When the ligand transfer O* + BF3 → O-BF2* + F*, which hands F to a top Sn atom (originally bonded to 5 O) on uncovered (110) surface of SnO$_{2}$ in the rutile structure (1.29 nm² cell) is calculated with RPBE//r²SCAN+rVV10 (remark: not checked against measurements; sensitive to the slab's thickness), the reaction energy from the separated reactants to the product, at the best site found is -0.73 eV. We ran r2SCAN on As on O's site in monoclinic ZrO2 in P21/c (threefold O site, charge +5, As relaxed off the site, like an interstitial beside a vacancy) and found that its As displacement from the ideal lattice site is 1.76 Å. When the etch step (*Si)SiH3 + *Ge-H → *Si-*Ge + SiH4(g) (SiH4 leaving, with a neighbour's H; once the site has reacted with 2 H2) on Si$_{0.5}$Ge$_{0.5}$(100)-(2×1):H (one H per dimer atom) (at the Si that starts bonded to H at 1.48, H at 1.49, H at 1.49 and Si at 2.35 Å, whose 2.35 Å bond breaks, 1.22 nm² cell) is calculated with rev-vdW-DF2//r²SCAN+rVV10 (remark: not checked against measurements; may include the relief of strain in an etched pit; one random arrangement of the alloy), the ΔE (adsorbed products, before desorption) is 1.69 eV. When a pair made of a H interstitial defect and a H interstitial defect (H$_\text{i}$–H$_\text{i}$) in ZB InP (charge 0, D2d symmetry, atom: one of the defect's two H, with 1 H as neighbours) is calculated with r2SCAN, the on-site force constant along the stiffest axis (all other atoms fixed) is 32.7 eV/Å², the on-site force constant along the intermediate principal axis (all other atoms fixed) is 1.55 eV/Å², the smallest eigenvalue of the on-site force-constant matrix with all other atoms held fixed is 0.33 eV/Å² and the decrease in harmonic zero-point energy on replacing hydrogen with deuterium is 56 meV. When the aqueous cleavage of the Ge-Si bond of GeH(SiH3)2-SiH3 (a cluster model of SiGe) by NH2O⁻ (3 further explicit waters, etchant at 1 mol/L, direct path with no adduct) is calculated with ωB97M-V/C-PCM//B3LYP-D4 (remark: this method missed its lab check; ωB97M-V's barriers for Ge and SiGe are far above those from measured etch rates), the Gibbs energy of activation at 25 °C taken as the largest increase from the reactants or any preceding minimum is 124.1 kJ mol⁻¹ and the decadic logarithm of the Eyring–Polanyi rate per bond in s⁻¹ at 25 °C with etchant at 1 mol dm⁻³ is -9.0. We ran PBEsol on Sb at the Zn position (SbZn) in ZnTe in F-43m (charge +1) (remark: from a small supercell, whose images affect the defect strongly) and found that its onsite force constant Φ$_{ii}$ of the antimony atom along any direction is 6.5 eV/Å². When aqueous-phase Hf–O bond breaking by HF in the Hf(OH)$_{3}$-OZr(OH)$_{3}$ cluster modelling doped or mixed-composition HfO$_{2}$ (3 further explicit waters, etchant at 1 mol/L, an alternative to the lowest path found, a path on which the metal first binds the new group) is calculated with ωB97M-V/SMD//B3LYP-D4 (remark: this method missed its lab check; the metal has fewer neighbors than in many solids, so may react far more easily than its film; the metal may hold too few waters; ωB97M-V's barriers on metals are below measured ones; forms with a further bridge, which can be much lower, were left out), the Gibbs energy of activation at 25 °C taken as the largest increase from the reactants or any preceding minimum is 54.7 kJ mol⁻¹. We ran HSE06 on Ti_Si near the interface of SiO$_{2}$ with the polar (0001) and (000-1) faces of 4H-SiC (1.3 Å into the 4H-SiC from interface 2, the C face, (000-1), of 4H-SiC against SiO2, at a site bonded to 4 C) (remark: one site in one model) and found that its effective correlation energy U for defect charge q = 0 is 2.85 eV. We ran r²SCAN+rVV10 on the band of the antisymmetric N-H stretch of NH2 bonded to Si (one mode per cell) at the reacting site after the step Ru(dmbd)(CO)3 → Ru(dmbd)(CO)2* + CO (dmbd = 2,3-dimethylbutadiene) on β-Si$_{3}$N$_{4}$(0001) (NH$_{2}$: 6.0 nm⁻², NH: 6.0 nm⁻²) (1.5 nm² cell) (remark: the product may have lower forms) and found that its average interatomic distance in the bonds that stretch is 1.014 Å and its interatomic force constant along the bond axis, from the Cartesian Hessian is 41.1 eV/Å². We ran r²SCAN+rVV10//rev-vdW-DF2 on the SiH$_{3}$SiH$_{2}$ adsorbate on the Si termination of NiSi$_{2}$(111) with an existing CH$_{2}$CHCH$_{2}$ adlayer (5.2 CH$_{2}$CHCH$_{2}$ nm⁻²) (1.15 nm² cell) (remark: the same calculation in rev-vdW-DF2 missed its lab check on clean surfaces; the surface itself rearranges; the layer rearranges into a higher form than its reference, and a lower one may exist; the layer has a lower arrangement that the search missed; the search may have missed a lower arrangement of the layer) and found that its E$_{f}$ (vs. SiH$_{4}$(g), H$_{2}$(g)) is 0.05 eV and its shift in adsorption energy vs. the clean surface (positive if weaker) is 0.85 eV. We ran RPBE-D3//r²SCAN+rVV10 on MgCp2 adsorbed on hydroxylated β-Ga2O3(010), with 5.8 terminal OH and 5.8 bridging OH per nm² (coverage 0.73 per nm², intact) (remark: not checked against measurements; partly dissociated, with a bond stretched by over 18%) and found that its binding energy to the surface (negative if bound) is -1.76 eV. When a pair made of vanadium at the Si position and a vacant Si site in 4H-SiC in P6$_{3}$mc (on the hexagonal site of Si and the quasi-cubic site of Si, net spin 1 μB at charge -2 and 0 μB at charge -3) is calculated with HISS (remark: the spin is unsure; may be a broken-symmetry spin state), the ΔQ in the one-dimensional configuration coordinate diagram (-2/-3) is 0.81 amu^½ Å and the max. atomic displacement, -2/-3 is 0.08 Å. We ran PBEsol on a single Bi atom adsorbed at the B step edge (triangular microfacet) of Al(111) (remark: the same calculation in r2SCAN+rVV10 missed its lab check on metal adatoms) and found that its adsorption energy at the step foot, relative to the free atom (negative = bound) is -3.561 eV. We ran r²SCAN with HSE06 band edges on an O interstitial defect (O$_\text{i}$) in MgZn$_{7}$Se$_{8}$ in F-43m (an ordered alloy, in the growth that favours it most, with chemical potentials relative to the elements of -3.04 eV for O) (remark: a lower state may be missing; not checked against measurements) and found that its formation energy at the VBM for charge state 0 is 2.82 eV, its formation energy at the VBM for charge state -2 is 6.05 eV and its defect formation energy with E$_{F}$ halfway between the VBM and CBM is 2.82 eV. When restructured fluorinated hexagonal La$_{2}$O$_{3}$(0001) bearing F, with 1.7 HF nm⁻² adsorbed (1.20 nm² cell) is calculated with r²SCAN+rVV10 (remark: a rebuilt layer, which a real surface needn't reach), the E$_{HOMO}$ of the slab's top half (vs. vacuum level) is -6.18 eV and the lowest unoccupied state in the upper half of the slab, referenced to the vacuum level is -1.16 eV. We ran LAK on r²SCAN geometries on an In atom (bonded to 5 O; 3.96 Å from the defect) at an O vacancy (charge 0; the missing O was bonded to 1 In and 2 Ga; nearest metals Ga at 1.8 Å, In at 1.8 Å, Ga at 2.6 Å, Ga at 3.3 Å and Ga at 3.3 Å) in amorphous In-Ga-Zn-O (In:Ga:Zn = 1:4:1) (remark: such values missed their lab check, which had only other elements; a learned potential made the glass) and found that its C_Q(¹¹⁵In) is -155 MHz. When a surface O atom (bonded to 2 Hf, and to Al of the adsorbate; 0.1 Å below the adsorbate-free surface's top heavy atom; one of 2 alike) beside intact adsorbed AlCl3 on bare monoclinic HfO2(001) (coverage 0.95 per nm²) is calculated with HSE06 ΔSCF on r²SCAN+rVV10 geometries (remark: its lab check passed, but had no case like this; the surface is metastable, as it has a lower form; at best metastable, as a reacted form is lower), the binding energy E$_{b}$ of the oxygen 1s level with respect to the vacuum level of the surface without adsorbates (calibrated to one measured line) is 535.81 eV and the ΔE$_{B}$(O 1s) relative to the substrate line is -0.23 eV. When Ca diffusion via vacancies in MoN in Pnma (on Mo's site, paired with a vacancy of Mo, axes b < c < a) is calculated with r2SCAN (remark: not checked against measurements; the perfect host can distort, which makes this less sure; a structure wasn't relaxed in its final electronic state; activation energies built on it missed their lab check), the migration barrier E$_{m}$ (∥ [010]) is 3.20 eV, the upper bound on the migration barrier within the (100) plane is 3.35 eV, the upper limit on the migration energy for diffusion in all three dimensions is 3.64 eV and the energy of the highest solute–vacancy exchange transition state above the lowest-energy solute–vacancy pair is 0.65 eV. We ran LDA on polar orthorhombic (Pca21) Hf0.5Zr0.5O2 with Ga on 3.12% of the cation sites and P on 3.12% of the cation sites (stress-free, one quasi-random Hf15Zr15GaPO64 cell, uniform polarization reversal with the polar and spacer layers swapping roles) (remark: not checked against measurements) and found that its energy of the polarization-reversed state with respect to the starting state, for a fixed dopant arrangement is -7.8 meV per formula unit and its half of the polarisation reversal 2P_s along the c-axis is 47.8 μC/cm2. We ran RPBE ΔSCF on r²SCAN+rVV10 geometries on a Cl atom (in Cl3OW; bonded to W) of reacted WOCl4 (split into Cl3OW (on Co) and Cl (on Co)) on clean Co(0001) (coverage 1.19 per nm²) (remark: not checked against measurements; other products may be lower) and found that its Cl 2p3/2 binding energy shift relative to Cl bonded to W in gas-phase WOCl$_{4}$ (work function of the adsorbate-free surface added) is -2.78 eV. When the saddle point for the gas-phase SnHCl$_{3}$ + BH$_{3}$ → SnH$_{2}$Cl$_{2}$ + BH$_{2}$Cl ligand-exchange reaction (singlet path) is calculated with ωB97X-D3(BJ), the forming B–Cl bond length is 1.97 Å and the Mayer bond order of the developing boron–chlorine bond is 0.76. We ran harmonic transition-state theory on r²SCAN+rVV10//rev-vdW-DF2 on the reaction SiHCl3* → SiHCl2* + Cl* on Si-terminated tetragonal WSi2(112) precovered with 9.6 CO per nm² (1.24 nm² cell) (remark: the same calculation in rev-vdW-DF2 missed its lab check on clean surfaces' barriers; the layer has a lower arrangement that the search missed; the surface itself rearranges; counts from the reactant's rearranged layer; the top may be too high, as its layer is in a higher form than the reactant's; the search may have missed a lower arrangement of the layer; may include a further rebuilding of the surface; the layer is metastable) and found that its log10 of the reactive sticking coefficient at 300 °C, neglecting site blocking by the layer is -11.4. We ran r2SCAN on an added sulfur atom in amorphous WN (in one cell, at the most stable site, with nearby atoms W 2.34, W 2.44, W 2.53 Å away, without zero-point energy) (remark: not checked against measurements; a learned potential made the glass) and found that its solution energy E$_{sol}$ at the lowest-energy site (per atom, referenced to triplet S$_{2}$ gas) is -0.86 eV. We ran r2SCAN on P on N's site next to a vacancy of N in wurtzite GaN in P63mc (charge 0, Cs symmetry, local vibrational mode: the highest of 3, mainly a stretch of Ga-P, in a phonon gap) (remark: its lab check passed, but had no case like this) and found that its ν$_{harm}$ is 466 cm⁻¹. We ran rev-vdW-DF2 on the band of the O-H stretch of OH bonded to two Al (the lower in wavenumber of 2 such; one mode per cell) at the reacting site before the step O-H* + RuCp2 → O-Ru(C5H5)* + CpH on OH-terminated α-Al$_{2}$O$_{3}$(0001) with 15.3 bridging OH nm⁻² (1.4 nm² cell) (remark: such values missed their lab check in r2SCAN+rVV10) and found that its ν̃_harm is 3672 cm⁻¹. When a Co interstitial defect (Co$_\text{i}$) in As$_{2}$Se$_{3}$ in C2/m is calculated with HSE06 (remark: a lower state may be missing; this method missed its lab check on levels), the zero-phonon line (ZPL) for electron capture at q = +2 is 0.59 eV, the lattice reorganization energy λ (e⁻ capture, initial q = +2) is 0.15 eV, the PL peak position for radiative electron capture by the +2 charge state is 0.44 eV and the emission FWHM at 300 K for electron capture in charge state +2 is 0.21 eV. When a pair made of substitutional Al and substitutional Mg (AlC–MgC) in cubic diamond (C) (charge +1, spin 1, about C3v symmetry, nucleus: Mg with 6 C at 1.99 to 2.25 Å and 1 Al at 2.12 Å, part of the defect, 1.99 Å from the atom with the most spin) is calculated with r²SCAN on HSE06 geometries (remark: the isotropic part lacks core polarization), the ²⁵Mg isotropic hyperfine coupling constant is 10.3 MHz and the anisotropic ²⁵Mg hyperfine coupling constant b (A∥ = a + 2b) is 1.57 MHz. We ran r²SCAN with semicore states on an In atom (bonded to 5 O at 2.05 to 2.27 Å) in amorphous In-Zn-O with In:Zn = 2:1 (defect-free, quenched sample 3) (remark: such values missed their lab check, which had only other elements; a learned potential made the glass) and found that its C_Q(¹¹⁵In) is -228 MHz. We ran RPBE//rev-vdW-DF2 on (CH$_{3}$)$_{3}$CNH$_{2}$(ads) → (CH$_{3}$)$_{3}$CNH(ads) + H(ads) on Mo(110) at an I precoverage of 5.3 nm⁻² (1.12 nm² cell) (remark: the layer rearranges into a higher form than its reference, and a lower one may exist; any barrier to entering the layer is left out) and found that its apparent activation energy relative to the gas-phase reactant is 1.81 eV. We ran r²SCAN with a full core hole on an O atom (of a hydroxyl; neighbours Ga at 1.95 Å (which has 5 O), Ga at 1.99 Å (5 O); H at 0.974 Å; 0.97 Å from the defect) at interstitial H (charge +1; as a hydroxyl; nearest metals Ga at 2.5 Å, Ga at 2.5 Å, Ga at 3.3 Å, Zn at 3.4 Å and Ga at 3.5 Å) in amorphous In-Ga-Zn-O (In:Ga:Zn = 1:3:2) (1 eV broadening, energy scale calibrated to ZnO's measured peak) (remark: not checked against measurements; a learned potential made the glass) and found that its maximum cross-section σ$_{max}$ of the 1st of 2 O K-edge absorption peaks is 1.63 Mb and its oxygen K-edge photoabsorption cross section at peak 2 of 2 is 0.50 Mb. We ran transition-state theory on r²SCAN+rVV10 on Nb_1 on Cu(110) (remark: this method missed its lab check on barriers; the adatom is metastable, as it's lower once it enters or rearranges the surface; functionals disagree on its spin; only a scale, as the barrier is under 3 kT) and found that its adatom hop rate per path along the easy diffusion direction at 400 °C is 1.1e+11 s⁻¹. When the dissociation of adsorbed H$_{2}$O$_{2}$ into adsorbed OOH and H on Rh(111) at an EtCp precoverage of 1.9 nm⁻² (1.57 nm² cell) is calculated with RPBE//rev-vdW-DF2 (remark: any barrier to entering the layer is left out; a reactant or product has no intact minimum), the apparent activation energy relative to the gas-phase reactant is 0.43 eV.